Simulation summary

1. a-InGaO (In:Ga = 1:5), O atom (bonded to 3 Ga at 1.88 to 1.89 Å), defect-free, melt-quenched sample 1: HSE06 on r2SCAN geometries (remark: such values missed their lab check; a learned potential made the glass) ¹⁷O quadrupole coupling C_Q (eQV_zz/h) 5.73 MHz
2. amorphous InGaZnO4 (cooled at 3 K/ps), O atom (bonded to 1 In and 2 Ga; to 2 In and 1 Ga without the defect; 3.96 Å from the defect) at an O vacancy (charge +2; the missing O was bonded to 2 In, 1 Ga and 1 Zn; nearest metals Zn at 2.0 Å, In at 2.4 Å, Ga at 2.6 Å, In at 2.8 Å and Zn at 3.2 Å): DFT (r2SCAN) (remark: such values missed their lab check; a learned potential made the glass) ¹⁷O quadrupole coupling C_Q (eQV_zz/h) 3.49 MHz, η (EFG) 0.52
3. amorphous In₂O₃, O atom (bonded to 4 In at 2.08 to 2.27 Å), defect-free, melt-quenched sample 3: HSE06 on r2SCAN geometries (remark: such values missed their lab check; a learned potential made the glass) ¹⁷O quadrupole coupling C_Q (eQV_zz/h) -2.27 MHz
4. amorphous In-Ga-Zn-O (In:Ga:Zn = 2:1:1), O atom (bonded to 2 In and 1 Ga; 3.63 Å from the defect) at an O vacancy holding one H (charge -1; as H on metal; the missing O was bonded to 1 In, 1 Ga and 1 Zn; nearest metals In at 2.2 Å, In at 2.6 Å, Ga at 3.3 Å, Zn at 3.6 Å and Ga at 3.8 Å): DFT (r2SCAN) (remark: such values missed their lab check; a learned potential made the glass; it may ionize in a larger cell; metals trap two of the electrons, and in HSE06 such forms are almost never as stable as charge +1; includes a lasting rearrangement of the glass) ¹⁷O quadrupole coupling C_Q (eQV_zz/h) 4.30 MHz, η (EFG) 0.35
5. amorphous In-Zn oxide (In:Zn = 1:2), O atom (bonded to 4 Zn; 3.05 Å from the defect) at an O vacancy holding two H (charge 0; as two H on metals; the missing O was bonded to 4 In; nearest metals In at 2.3 Å, In at 2.6 Å, In at 2.6 Å, In at 2.8 Å and Zn at 3.0 Å): DFT (r2SCAN) (remark: such values missed their lab check; a learned potential made the glass) ¹⁷O quadrupole coupling C_Q (eQV_zz/h) 2.68 MHz, η (EFG) 0.46
6. amorphous In-Ga-Zn oxide (In:Ga:Zn = 5:1:6), O atom (bonded to 2 In and 2 Zn; 3.88 Å from the defect) at an O vacancy (charge +2; the missing O was bonded to 1 In and 3 Zn; nearest metals Zn at 2.0 Å, In at 2.3 Å, Zn at 2.4 Å, Zn at 2.5 Å and In at 3.6 Å): LAK on r2SCAN geometries (remark: such values missed their lab check; a learned potential made the glass) ¹⁷O quadrupole coupling C_Q (eQV_zz/h) -2.92 MHz
7. amorphous In-Ga-Zn oxide (In:Ga:Zn = 1:1:2), O atom (bonded to 3 In and 1 Ga; 2.74 Å from the defect) at an O vacancy holding two H (charge 0; as two H on metals; the missing O was bonded to 3 In and 1 Zn; nearest metals In at 2.1 Å, Zn at 2.3 Å, In at 2.5 Å, In at 2.6 Å and Zn at 3.4 Å): DFT (r2SCAN) (remark: such values missed their lab check; a learned potential made the glass; includes a lasting rearrangement of the glass) ¹⁷O quadrupole coupling C_Q (eQV_zz/h) 2.42 MHz, η (EFG) 0.47
8. amorphous In-Ga-Zn oxide (In:Ga:Zn = 1:3:2), O atom (bonded to 1 In, 1 Ga and 2 Zn at 1.86 to 2.25 Å), defect-free, quenched sample 1: HSE06 on r2SCAN geometries (remark: such values missed their lab check; a learned potential made the glass) ¹⁷O quadrupole coupling C_Q (eQV_zz/h) 2.76 MHz
9. a-InZnO (In:Zn = 1:1), O atom (bonded to 1 In and 2 Zn; 3.18 Å from the defect) at an O vacancy (charge +2; the missing O was bonded to 1 In and 3 Zn; nearest metals Zn at 1.9 Å, In at 2.1 Å, Zn at 2.2 Å, Zn at 3.1 Å and Zn at 3.2 Å): DFT (r2SCAN) (remark: such values missed their lab check; a learned potential made the glass) ¹⁷O quadrupole coupling C_Q (eQV_zz/h) 4.82 MHz, η (EFG) 0.80
10. amorphous In-Ga-Zn-O (In:Ga:Zn = 1:3:6), O atom (bonded to 1 In, 1 Ga and 1 Zn; 3.63 Å from the defect) at an O vacancy (charge +2; the missing O was bonded to 1 In and 2 Zn; nearest metals In at 2.1 Å, Zn at 2.3 Å, Zn at 3.0 Å, Ga at 3.3 Å and Zn at 3.4 Å): HSE06 on r2SCAN geometries (remark: such values missed their lab check; a learned potential made the glass; the sign means little, as η is near 1) ¹⁷O quadrupole coupling C_Q (eQV_zz/h) -4.53 MHz
11. amorphous Ga₂O₃, O atom (bonded to 3 Ga; 3.11 Å from the defect) at an O vacancy holding one H (charge +1; as H on metal; the missing O was bonded to 3 Ga; nearest metals Ga at 1.8 Å, Ga at 1.8 Å, Ga at 2.6 Å, Ga at 3.1 Å and Ga at 3.4 Å): LAK on r2SCAN geometries (remark: such values missed their lab check; a learned potential made the glass; the sign means little, as η is near 1) ¹⁷O quadrupole coupling C_Q (eQV_zz/h) 5.81 MHz
12. a-InGaO (In:Ga = 3:1), O atom (bonded to 2 In and 1 Ga at 1.82 to 2.18 Å), defect-free, melt-quenched sample 3: DFT (r2SCAN) (remark: such values missed their lab check; a learned potential made the glass) ¹⁷O quadrupole coupling C_Q (eQV_zz/h) 4.14 MHz, η (EFG) 0.54
13. amorphous In-Ga oxide (In:Ga = 1:2), O atom (bonded to 1 In and 2 Ga at 1.85 to 2.17 Å), defect-free, quenched sample 1: r2SCAN with semicore states (remark: such values missed their lab check; a learned potential made the glass) ¹⁷O quadrupole coupling C_Q (eQV_zz/h) 6.18 MHz
14. amorphous In-Ga-Zn oxide (In:Ga:Zn = 1:4:1), O atom (neighbours Ga at 1.83 Å (which has 4 O), Ga at 1.89 Å (4 O), Ga at 1.92 Å (4 O); 2.22 Å from the defect) at an O vacancy (charge +2; the missing O was bonded to 3 Ga; nearest metals Ga at 2.0 Å, Ga at 2.1 Å, Ga at 2.2 Å, Ga at 2.9 Å and Ga at 3.5 Å): HSE06 on r2SCAN geometries (remark: such values missed their lab check; a learned potential made the glass; includes a lasting rearrangement of the glass) ¹⁷O quadrupole coupling C_Q (eQV_zz/h) 6.84 MHz, η (EFG) 0.21
15. amorphous In-Ga-Zn-O (In:Ga:Zn = 3:1:2), O atom (bonded to 3 In and 1 Zn; 3.34 Å from the defect) at an O vacancy holding one H (charge +1; as H on metal; the missing O was bonded to 3 In and 1 Ga; nearest metals In at 2.0 Å, In at 2.2 Å, In at 2.3 Å, Ga at 2.8 Å and Zn at 3.2 Å): LAK on r2SCAN geometries (remark: such values missed their lab check; a learned potential made the glass) ¹⁷O quadrupole coupling C_Q (eQV_zz/h) 3.74 MHz
16. amorphous In-Ga-Zn-O (In:Ga:Zn = 3:1:1), O atom (bonded to 3 In; 3.52 Å from the defect) at an O vacancy (charge 0; the missing O was bonded to 3 In and 1 Ga; nearest metals In at 2.1 Å, In at 2.1 Å, Ga at 2.2 Å, In at 2.4 Å and In at 2.6 Å): LAK on r2SCAN geometries (remark: such values missed their lab check; a learned potential made the glass; it may ionize in a larger cell) ¹⁷O quadrupole coupling C_Q (eQV_zz/h) 4.66 MHz
17. amorphous In-Ga-Zn-O (In:Ga:Zn = 1:2:1), O atom (bonded to 2 In, 1 Ga and 1 Zn at 1.87 to 2.48 Å), defect-free, melt-quenched sample 4: HSE06 on r2SCAN geometries (remark: such values missed their lab check; a learned potential made the glass; the sign means little, as η is near 1) ¹⁷O quadrupole coupling C_Q (eQV_zz/h) 2.87 MHz
18. amorphous In-Ga-Zn-O (In:Ga:Zn = 2:1:2), O atom (bonded to 1 In, 1 Ga and 2 Zn; 3.52 Å from the defect) at an O vacancy (charge 0; the missing O was bonded to 2 In and 2 Zn; nearest metals Zn at 1.6 Å, Zn at 1.7 Å, In at 1.9 Å, In at 2.6 Å and Ga at 3.4 Å): LAK on r2SCAN geometries (remark: such values missed their lab check; a learned potential made the glass) ¹⁷O quadrupole coupling C_Q (eQV_zz/h) 1.68 MHz
19. amorphous In-Ga-Zn-O (In:Ga:Zn = 4:1:1), O atom (bonded to 2 In, 1 Ga and 1 Zn; 2.66 Å from the defect) at an O vacancy (charge 0; the missing O was bonded to 2 In, 1 Ga and 1 Zn; nearest metals Ga at 1.3 Å, In at 2.0 Å, In at 2.4 Å, Zn at 2.5 Å and In at 3.5 Å): HSE06 on r2SCAN geometries (remark: such values missed their lab check; a learned potential made the glass) ¹⁷O quadrupole coupling C_Q (eQV_zz/h) -4.66 MHz
20. amorphous In-Ga-Zn-O (In:Ga:Zn = 10:1:1), O atom (neighbours Zn at 2.01 Å (which has 5 O), In at 2.12 Å (5 O), In at 2.19 Å (6 O), In at 2.24 Å (6 O); 2.55 Å from the defect) at an O vacancy holding one H (charge +1; as H on metal; the missing O was bonded to 4 In; nearest metals In at 2.0 Å, In at 2.3 Å, In at 2.6 Å, In at 2.7 Å and Ga at 3.4 Å): HSE06 on r2SCAN geometries (remark: such values missed their lab check; a learned potential made the glass) ¹⁷O quadrupole coupling C_Q (eQV_zz/h) -1.54 MHz, η (EFG) 0.54
21. amorphous In-Ga-Zn oxide (In:Ga:Zn = 4:2:3), O atom (bonded to 1 In, 1 Ga and 1 Zn; 3.47 Å from the defect) at interstitial H (charge +1; as a hydroxyl; nearest metals Zn at 2.5 Å, In at 2.6 Å, In at 2.9 Å, In at 3.1 Å and Ga at 3.2 Å): LAK on r2SCAN geometries (remark: such values missed their lab check; a learned potential made the glass) ¹⁷O quadrupole coupling C_Q (eQV_zz/h) 4.31 MHz
22. a-InZnO (In:Zn = 1:5), O atom (bonded to 4 Zn; 3.51 Å from the defect) at an O vacancy (charge 0; the missing O was bonded to 4 Zn; nearest metals Zn at 1.7 Å, Zn at 1.9 Å, Zn at 2.1 Å, Zn at 2.8 Å and Zn at 2.9 Å): LAK on r2SCAN geometries (remark: such values missed their lab check; a learned potential made the glass; it may ionize in a larger cell; the sign means little, as η is near 1) ¹⁷O quadrupole coupling C_Q (eQV_zz/h) -2.09 MHz
23. amorphous In-Zn oxide (In:Zn = 2:1), O atom (bonded to 3 In and 1 Zn; 3.57 Å from the defect) at interstitial H (charge +1; as a hydroxyl; nearest metals In at 2.6 Å, Zn at 2.6 Å, In at 2.7 Å, In at 3.1 Å and In at 3.2 Å): LAK on r2SCAN geometries (remark: such values missed their lab check; a learned potential made the glass; includes a lasting rearrangement of the glass) ¹⁷O quadrupole coupling C_Q (eQV_zz/h) 2.53 MHz